Within RPBE//r2SCAN+rVV10, the reaction GeH4(g) + Cl* → H* + GeH3Cl(g) (exchange with a surface group; the two bonds swap partners) at a surface Si atom on Cl-covered Si(110) (1.25 nm² cell) (remark: not checked against measurements; includes the strain of a crowded layer) is found to have an energy barrier measured from the adsorbed state of 2.89 eV, a transition state energy with respect to the isolated reactants of 2.98 eV, a reverse barrier height with respect to the products in their adsorbed state of 3.46 eV and a max(Ej − Ei) over all states i and later states j of the reaction path, including the desorbed state of 2.98 eV.
The reaction O-H* + Sb(OEt)3 → O-Sb(OEt)2* + EtOH (first ligand exchange) on hydroxylated (101) surface of α-cristobalite SiO2, 4.9 OH nm⁻², all single silanols (surface supercell of 1.63 nm²) was studied in ωB97M-V//r2SCAN+rVV10 (remark: r2SCAN+rVV10 missed its lab check on barriers; a lower path may exist), where its energy barrier measured from the adsorbed state equals 0.65 eV, its transition state energy with respect to the isolated reactants equals -0.67 eV, its reverse barrier height with respect to the products in their adsorbed state equals 0.97 eV and its max(Ej − Ei) over all states i and later states j of the reaction path, including the desorbed state equals 0.86 eV.